Computed values

Within r²SCAN, the (10-10) surface plane of AlInPd4La2 (space group No. 164) (t_film = 11.7 Å) (remark: doubtful) is found to have a density of states within about 0.2 eV of the Fermi level of 0.554 states/eV per atom. Within r²SCAN+rVV10, the (010) surface plane of RuUB4 (space group No. 65) (t_film = 4.7 Å) is found to have a work function of 3.33 eV. Within r²SCAN, Ti4Bi2O11 (space group No. 2) is found to have a calculated widest gap near the Fermi level of 2.506 eV and a calculated gap between filled and empty levels of 2.506 eV. As measured, Ti4Bi2O11 (monoclinic, C2/c) has an optical gap of 3.24 eV (powder, UV-Vis diffuse reflectance). Within r²SCAN, a neutral Al-on-Y antisite in Mg3Y3PdCuAl (space group P3) (27-atom cell) is found to have a mean outward shift of the defect site's first shell of neighbours of -0.134 Å and a largest shift of a host atom of 0.496 Å. Within HSE06, ordered Rb0.5K2.5P (space group No. 156) is found to have an energy of formation of -0.23 eV per atom. The point defect Mo_Ta in B-Ta2O5 (doped with 25% molybdenum) was studied in HSE06 (remark: doubtful), where its calculated widest gap near the Fermi level equals 1.855 eV. Experiment gives undoped Ta2O5 (phase not stated) a band gap of 4.0 eV (approximate). NiRh2Ti (space group No. 123) was studied in r²SCAN, where its volume equals 13.2 Å³ per atom. Pt2Te3Se (space group Pmc21) was studied in PBEsol, where its energy of formation equals -0.36 eV per atom. Within PBEsol, the neutral point defect Sb_Au in AuSb (space group No. 225) (32-atom simulation cell) is found to have a mean outward shift of the defect site's first shell of neighbours of 0.115 Å and a largest shift of a host atom of 0.115 Å. The point defect Pt_Mn in H2MnPCO6 (space group No. 12) (substituted fraction x = 1/4) was studied in PBEsol, where its net spin moment of the cell equals 17 μB and its largest spin moment on one atom equals 4.343 μB. Within rev-vdW-DF2, the (0001) surface plane of Ga8Pd6Mg (space group No. 148) (t_film = 10.3 Å) (remark: doubtful) is found to have a density of states within about 0.2 eV of the Fermi level of 0.330 states/eV per atom. Within LDA, B substituting for Ga in zinc-blende GaN (space group F-43m) (1 in 16) (remark: doubtful: it includes the strain energy of another functional's geometry) is found to have a substitution energy of 0.05 eV.